Crystal, Case, Method, Al-N distance in the transition state (breaking bond) [Å], Magnitude of the transition state's imaginary frequency (rigid slab) [cm-1], Net Bader charge on the adsorbate in the transition state [e], Zero-point correction to the forward barrier [eV]
reaction AlH(N(CH3)2)2* → AlH(N(CH3)2)* + N(CH3)2* on Al/Ni-terminated NiAl(110), -, rev-vdW-DF2, 2.88, 128, -0.07, -0.07
reaction Al(N(CH3)2)I2* → AlI2* + N(CH3)2* on Al-terminated θ-CuAl2(001), -, rev-vdW-DF2, 3.10, 81, -1.18, -0.06
reaction Al(Me-amd)(C2H5)* → Al(C2H5)* + Me-amd* on Al-terminated RuAl(100), "Me-amd: N,N'-dimethylacetamidinate", rev-vdW-DF2, 2.91, 58, -1.32, 0.01
surface dissociation AlH2(N(CH3)2)* → AlH2* + N(CH3)2* on Al3Sc(111) with Al/Sc termination, -, rev-vdW-DF2, 2.59, 152, -1.05, -0.07